Calculated properties

With PET-OMat-S (machine-learned potential), we obtain for Mo substituting for V in MgV2Ga4 [I4/mmm] (1 in 8) a substitution energy of 0.30 eV.
Calculations on the point defect Na_Nb (site 1 of 3) in BaNb₇O₉ [P4/mmm, #123] (1 in 14) with GGA-PBEsol yield a substitution energy of 1.22 eV.
With optB88-vdW, we obtain for the point defect In_Ir in Cu3Au-type VIr₃ (1 in 24) (remark: doubtful: it includes the strain energy of another functional's geometry) a substitution energy of 1.44 eV.
With r²SCAN, we obtain for the point defect In_Al (site 2 of 2) in Ga₂AlN₃ [Pm, #6] (1 in 8) a substitution energy of 3.44 eV.
With HSE, we obtain for the point defect Cu_Hf in HfSiO₄ [I4₁/amd, #141] (1 in 8) (remark: doubtful: it includes the strain energy of another functional's geometry) a substitution energy of 14.67 eV.
With SevenNet-l3i5 (machine-learned potential), we obtain for the point defect Pb_Al in Ga₄AlAsSb₄ [R3m, #160] (1 in 4) a substitution energy of 0.75 eV.
With DFT-LDA, we obtain for Pb substituting for Al in ScTiCu4GaAl [P4/mmm] (1 in 4) (remark: doubtful: it includes the strain energy of another functional's geometry) a substitution energy of 1.67 eV.
Calculations on the point defect Pd_Pt in Ba₆PtAs₂ [P1̄, #2] (1 in 4) with r²SCAN yield a substitution energy of 0.80 eV.
With r²SCAN, we obtain for the point defect Au_Ru in YRuP [P6̄2m, #189] (1 in 9) a substitution energy of 0.70 eV.
With PET-OMat-S (machine-learned potential), we obtain for the point defect Ni_Co in HfCo₄Ag [F4̄3m, #216] (1 in 16) a substitution energy of -0.26 eV.
Calculations on the point defect Ge_As in MgPd₇As₂Te₂ [I4/mmm, #139] (1 in 4) with MACE-MPA-0 (machine-learned potential) yield a substitution energy of 0.17 eV.
With r²SCAN+SOC, we obtain for Sc substituting for Nb in NbPt6In [P4/mmm] (1 in 4) (remark: doubtful: it includes the strain energy of another functional's geometry) a substitution energy of -1.75 eV.
With GGA-PBEsol, we obtain for Sb substituting for Te in Pd7SnP2Te2 [I4/mmm] (1 in 4) a substitution energy of 0.16 eV.
Calculations on the point defect Zr_In in TiAl3-type Pd₃In [I4/mmm, #139] (1 in 8) with GGA-PBEsol yield a substitution energy of -1.30 eV.
Calculations on the point defect B_N in Zr₂InN MAX phase (1 in 8) with GGA-PBEsol yield a substitution energy of 2.26 eV.
Calculations on the point defect Ge_Al (site 1 of 7) in GaAl₇P₇As [Cm, #8] (1 in 14) with r²SCAN yield a substitution energy of 2.20 eV.
With r²SCAN, we obtain for Hf substituting for Ti (site 2 of 2) in Ti3VC3 [Cmcm] (1 in 12) a substitution energy of 0.11 eV.
With HSE, we obtain for the point defect Ni_Cu in CuHg₂GaTe₄ [I4̄2m, #121] (1 in 4) (remark: doubtful: it includes the strain energy of another functional's geometry) a substitution energy of 0.09 eV.
Calculations on the point defect Ag_In in Pt₉ZnIn₂ [P4/mmm, #123] (1 in 4) with PET-OMAD-S (machine-learned potential) yield a substitution energy of 1.69 eV.
Calculations on Bi substituting for Zr in ZrTiSe4 [P2/m] (1 in 4) with HSE06+D3(BJ) yield a substitution energy of 4.49 eV.
With HSE, we obtain for the point defect Ti_Sc in YScCu₂Ga₂ [P3̄m1, #164] (1 in 6) a substitution energy of 0.74 eV.
Calculations on the point defect Li_Cu in 2H-YCuO₂ (1 in 8) with PET-OMat-S (machine-learned potential) yield a substitution energy of -1.97 eV.
With SevenNet-l3i5 (machine-learned potential), we obtain for Al substituting for Zn in ZnIn3AsTe4 [P1] (1 in 4) a substitution energy of -0.02 eV.
Calculations on the point defect Se_As (site 3 of 4) in InAl₂As₂Sb [P3m1, #156] (1 in 12) with GGA-PBEsol (remark: doubtful) yield a substitution energy of 0.22 eV.